Simulation summary

the reaction Ir(Me-amd)* → Ir* + Me-amd* on Ir(111) (Me-amd: N,N'-dimethylacetamidinate) was studied in harmonic transition-state theory on r²SCAN+rVV10//rev-vdW-DF2 (remark: the same calculation in rev-vdW-DF2 missed its lab check on barriers), where its base-10 logarithm of the forward reaction rate constant in s⁻¹ at 200 °C equals 5.0, its base-10 logarithm of the forward reaction rate constant in s⁻¹ at 300 °C equals 6.0, its base-10 logarithm of the forward reaction rate constant in s⁻¹ at 400 °C equals 6.8 and its log10 k$_b$ (s⁻¹ per site, unit coverages) at 300 °C equals 9.5.

Within harmonic transition-state theory on RPBE//rev-vdW-DF2, CH$_3$CH$_2$CH$_2$CH$_3$* → CH$_3$CH$_2$CH$_2$CH$_2$* + H* on Ru(0001) (remark: the reactant is unbound in this method, so this means little) is found to have a base-10 logarithm of the forward reaction rate constant in s⁻¹ at 200 °C of 4.5, a base-10 logarithm of the forward reaction rate constant in s⁻¹ at 300 °C of 5.9 and a base-10 logarithm of the forward reaction rate constant in s⁻¹ at 400 °C of 6.9.

the conversion of adsorbed NH$_3$ and adsorbed chlorine into adsorbed NH$_2$ and adsorbed HCl on W(110) was studied in harmonic transition-state theory on rev-vdW-DF2 (remark: this method missed its lab check on barriers; only an estimate, as no saddle converged), where its log10 of the forward rate coefficient in s⁻¹ per surface site at 200 °C, for unit coverages of the reactants equals -4.9, its log10 of the forward rate coefficient in s⁻¹ per surface site at 300 °C, for unit coverages of the reactants equals -1.9, its log10 of the forward rate coefficient in s⁻¹ per surface site at 400 °C, for unit coverages of the reactants equals 0.2 and its log10 k$_b$ (s⁻¹ per site, unit coverages) at 300 °C equals 9.7.

the reaction Si2H6* → 2 SiH3* on Si-terminated C54-TiSi2(111) precovered with 4.4 CH3CH(CH3)O per nm² (simulation cell of 1.36 nm² in the surface plane) was studied in harmonic transition-state theory on RPBE//rev-vdW-DF2 (remark: the surface itself rearranges; the layer rearranges into a lower form than its reference; an adsorbed state may be short-lived; the layer has a lower arrangement that the search missed; counts from the reactant's rearranged layer; the top may be too high, as its layer is in a higher form than the reactant's; the search may have missed a lower arrangement of the layer; only an estimate, as no saddle converged; the reactant is unbound in this method, so this means little), where its base-10 logarithm of the forward reaction rate constant in s⁻¹ at 200 °C equals -13.4, its base-10 logarithm of the forward reaction rate constant in s⁻¹ at 300 °C equals -9.5 and its base-10 logarithm of the forward reaction rate constant in s⁻¹ at 400 °C equals -6.8.

Within harmonic transition-state theory on optB88-vdW//rev-vdW-DF2, the reaction Mo(C6H6)* → Mo* + C6H6* on Mo/N-terminated β-Mo2N(001) (remark: the same calculation in rev-vdW-DF2 missed its lab check on barriers; DFT didn't follow the whole path) is found to have a base-10 logarithm of the forward reaction rate constant in s⁻¹ at 200 °C of 6.4, a base-10 logarithm of the forward reaction rate constant in s⁻¹ at 300 °C of 7.3, a base-10 logarithm of the forward reaction rate constant in s⁻¹ at 400 °C of 7.9 and a log10 k$_b$ (s⁻¹ per site, unit coverages) at 300 °C of 5.9.

Within harmonic transition-state theory on optB88-vdW//rev-vdW-DF2, the reaction Mo((CH3)3CN)2(N(CH3)2)* → Mo((CH3)3CN)(N(CH3)2)* + (CH3)3CN* on Si-terminated Mo3Si(110) (remark: the same calculation in rev-vdW-DF2 missed its lab check on barriers) is found to have a base-10 logarithm of the forward reaction rate constant in s⁻¹ at 200 °C of 3.4, a base-10 logarithm of the forward reaction rate constant in s⁻¹ at 300 °C of 5.0, a base-10 logarithm of the forward reaction rate constant in s⁻¹ at 400 °C of 6.1 and a log10 k$_b$ (s⁻¹ per site, unit coverages) at 300 °C of -0.5.

Within harmonic transition-state theory on r²SCAN+rVV10//rev-vdW-DF2, the conversion of adsorbed CH$_2$NC(CH$_3$)NC and adsorbed oxygen into adsorbed CHNC(CH$_3$)NC and adsorbed OH on Rh(111) (remark: the same calculation in rev-vdW-DF2 missed its lab check on barriers; the slab's lower magnetic state isn't used) is found to have a log10 of the forward rate coefficient in s⁻¹ per surface site at 200 °C, for unit coverages of the reactants of 2.4, a log10 of the forward rate coefficient in s⁻¹ per surface site at 300 °C, for unit coverages of the reactants of 4.2, a log10 of the forward rate coefficient in s⁻¹ per surface site at 400 °C, for unit coverages of the reactants of 5.5 and a log10 k$_b$ (s⁻¹ per site, unit coverages) at 300 °C of 3.0.

the reaction Ni(dmap)* → Ni(CH3N(CH3)CHCH(CH3)O)* + H* on Ni/Si-terminated NiSi(111) (dmap: 1-dimethylamino-2-propoxide) was studied in harmonic transition-state theory on r²SCAN+rVV10//rev-vdW-DF2 (remark: the same calculation in rev-vdW-DF2 missed its lab check on barriers), where its base-10 logarithm of the forward reaction rate constant in s⁻¹ at 200 °C equals -2.3, its base-10 logarithm of the forward reaction rate constant in s⁻¹ at 300 °C equals 0.4, its base-10 logarithm of the forward reaction rate constant in s⁻¹ at 400 °C equals 2.3 and its log10 k$_b$ (s⁻¹ per site, unit coverages) at 300 °C equals 0.4.